Within transition-state theory on PBE0-D3(BJ), the gas-phase reaction BMe2(OiPr) → BMe2(OH) + propene (remark: not checked against measurements) is found to have a log10 of the high-pressure rate constant in s⁻¹ (200 °C) of -13.7, a log10 of the high-pressure rate constant in s⁻¹ (300 °C) of -8.8 and a log10 of the high-pressure rate constant in s⁻¹ (400 °C) of -5.4. Si$_{\mathrm{Al}}$ in cubic ruthenium monoaluminide [Pm$\bar{3}$m, No. 221] was studied in PBEsol + defect scattering theory (remark: not checked against measurements), where its residual resistivity in the dilute limit equals 0.473 μΩ cm per at.%. Within r2SCAN-D4/SMD//B3LYP-D4, the aqueous oxidation of the Ge-Si bond of Ge(SiH3)(OH)2-SiH3 (a cluster model of SiGe) by peracetic acid (3 further explicit waters, etchant at 1 mol/L, multistep oxidation) (remark: this method missed its lab check; ωB97M-V's barriers for Ge and SiGe are far above those from measured etch rates) is found to have a Gibbs energy barrier at 25 °C (largest rise from the reactants or any minimum reached first) of 67.0 kJ/mol and a log10 of the Eyring rate per bond in s⁻¹ (25 °C, 1 mol/L of etchant) of 1.1. Within ωB97M-V//ωB97X-D3(BJ), loss of NCO⁺ from gaseous Ga(NCO)$_2$⁺ to leave neutral Ga(NCO) (remark: not checked against measurements) is found to have a dissociation energy at 0 K of 5.62 eV.